Simulation summary

AgCu2Cl4 (P-42m), Cd substituting for Cu, 1 in 8 / PET-OMat-S (machine-learned potential) / energy of substitution: -1.47 eV
Nb4VRu (P4/mmm), Cu substituting for Ru, 1 in 4 / HSE06 / energy of substitution: 2.15 eV
Sr<sub>2</sub>ZnNSb (P2<sub>1</sub>/m), Cd<sub>Zn</sub> center, 1 in 8 / HSE06 (remark: doubtful: it includes the strain energy of another functional's geometry) / energy of substitution: 0.73 eV
wurtz-kesterite Li<sub>2</sub>CoSnS<sub>4</sub>, Na<sub>Li</sub> center (site 2 of 2), 1 in 8 / LDA (remark: doubtful: it includes the strain energy of another functional's geometry) / energy of substitution: 0.46 eV
Ta<sub>2</sub>NbCN<sub>2</sub> (P3m1), W<sub>Nb</sub> center, 1 in 4 / HSE06 / energy of substitution: 0.54 eV
Mo<sub>5</sub>B<sub>3</sub> (Fmmm), S<sub>B</sub> center (10-fold site), 1 in 12 / MACE-MPA-0 (machine-learned potential) / energy of substitution: 0.27 eV
skutterudite LaRu<sub>4</sub>As<sub>12</sub>, Pb<sub>As</sub> center, 1 in 24 / PET-OMAD-S (machine-learned potential) / energy of substitution: 1.64 eV
Mg<sub>2</sub>VRh<sub>5</sub>B<sub>2</sub> (P4/mbm), Ti<sub>V</sub> center, 1 in 4 / HSE06 (remark: doubtful) / energy of substitution: -1.07 eV
Al<sub>7</sub>P<sub>2</sub>AsSb<sub>4</sub> (R3m), Sn<sub>Sb</sub> center (site 1 of 4), 1 in 16 / PET-OMat-S (machine-learned potential) / energy of substitution: 1.00 eV
Pb<sub>7</sub>Se<sub>2</sub>Te<sub>5</sub> (P-1), Sb<sub>Pb</sub> center (site 1 of 4), 1 in 14 / r²SCAN+SOC (remark: doubtful: it includes the strain energy of another functional's geometry) / energy of substitution: 1.11 eV
HfPd2Cu (Pmmn), Zr substituting for Hf, 1 in 8 / HSE06 / energy of substitution: 0.04 eV
VRh<sub>6</sub>Ga (P4/mmm), Ir<sub>Rh</sub> center (next to 8 Rh and 4 V), 1 in 24 / AM05 (remark: doubtful: it includes the strain energy of another functional's geometry) / energy of substitution: -0.17 eV
Hg<sub>4</sub>S<sub>2</sub>SeTe (Pmm2), I<sub>Se</sub> center, 1 in 4 / N12 (remark: doubtful: it includes the strain energy of another functional's geometry) / energy of substitution: 0.20 eV
Sn<sub>6</sub>SiO<sub>8</sub> (I-4m2), Ru<sub>Sn</sub> center, 1 in 12 / HSE06 (remark: doubtful: it includes the strain energy of another functional's geometry) / energy of substitution: 3.26 eV
Pd<sub>4</sub>Ag<sub>5</sub> (I4/mmm), Mg<sub>Ag</sub> center (next to 6 Ag and 6 Pd), 1 in 15 / SevenNet-l3i5 (machine-learned potential) / energy of substitution: -1.32 eV
Cd<sub>3</sub>HgZn<sub>2</sub>Te<sub>6</sub> (Pm), Cl<sub>Te</sub> center (next to 1 Cd and 3 Zn), 1 in 12 / PBEsol / energy of substitution: 0.44 eV
ferroelectric LiNbO3 (R3c), Rh substituting for Nb, 1 in 8 / HSE06 (remark: doubtful: it includes the strain energy of another functional's geometry) / energy of substitution: 9.21 eV
Ca2Al2O5 (Ima2), Ge substituting for Al (4-fold site), 1 in 8 / PBEsol / energy of substitution: 4.96 eV
Ca<sub>2</sub>SnO<sub>4</sub> (Pbam), In<sub>Ca</sub> center, 1 in 8 / r²SCAN / energy of substitution: 4.97 eV
B1 HfC, Ru<sub>Hf</sub> center, 1 in 16 / MACE-MPA-0 (machine-learned potential) / energy of substitution: 4.12 eV
ordered Sn<sub>0.25</sub>Ge<sub>0.75</sub> (R-3m), Al<sub>Sn</sub> center, 1 in 8 / PBEsol / energy of substitution: 0.02 eV
CaPd<sub>2</sub>GeSi (I4mm), Ga<sub>Si</sub> center, 1 in 5 / PBEsol / energy of substitution: 0.27 eV
L12 TiCo<sub>3</sub> (Pm-3m), Pt<sub>Co</sub> center, 1 in 24 / SevenNet-0 (machine-learned potential) / energy of substitution: -0.76 eV
double perovskite Ca<sub>3</sub>TeO<sub>6</sub>, P<sub>O</sub> center (site 2 of 3), 1 in 24 / PBEsol / energy of substitution: 6.50 eV
Sc<sub>4</sub>AsS<sub>4</sub> (I4/m), Ga<sub>As</sub> center, 1 in 4 / LDA (remark: doubtful: it includes the strain energy of another functional's geometry) / energy of substitution: 2.09 eV
pyrochlore Ca<sub>2</sub>Nb<sub>2</sub>O<sub>7</sub>, C<sub>O</sub> center (next to 4 Ca), 1 in 28 / MACE-MPA-0 (machine-learned potential) / energy of substitution: 8.94 eV
Zr<sub>3</sub>InN (Cmcm), P<sub>N</sub> center, 1 in 6 / TM (remark: doubtful: it includes the strain energy of another functional's geometry) / energy of substitution: 1.52 eV
Pd<sub>4</sub>Ni<sub>2</sub>Ge<sub>2</sub>Si (Amm2), Au<sub>Pd</sub> center (site 1 of 3), 1 in 16 / r²SCAN-L (remark: doubtful: it includes the strain energy of another functional's geometry) / energy of substitution: 0.99 eV
Ba<sub>2</sub>Sc<sub>2</sub>O<sub>5</sub> (Pbam), P<sub>O</sub> center (site 2 of 3), 1 in 20 / HSE06 / energy of substitution: 6.39 eV
Pb<sub>5</sub>Cd<sub>2</sub>Se<sub>2</sub>Te<sub>5</sub> (Cm), Sb<sub>Te</sub> center (site 2 of 5), 1 in 15 / MACE-MPA-0 (machine-learned potential) / energy of substitution: 1.07 eV
L12-ordered CrPt<sub>3</sub>, Ga<sub>Pt</sub> center, 1 in 24 / PET-OMat-S (machine-learned potential) / energy of substitution: -0.85 eV
Ti<sub>2</sub>V<sub>5</sub>W<sub>5</sub> (P3m1), Ta<sub>V</sub> center (next to 2 Ti, 3 V and 9 W), 1 in 15 / PBEsol / energy of substitution: 0.09 eV